{"formula": "amorphous HfO2 with a surface OH density of 6.7 nm⁻²", "case": "C atom (bonded to H and 3 F) of intact adsorbed CHF3, surface coverage 0.84 nm⁻²", "xc": "r²SCAN+rVV10", "remark": "one small patch, and a learned potential made the glass", "C–H bond length [angstrom]": 1.09, "min. C-F bond distance [angstrom]": 1.34, "largest bonded C–F distance [angstrom]": 1.36, "vertical distance above the highest heavy atom of the adsorbate-free surface [angstrom]": -1.1}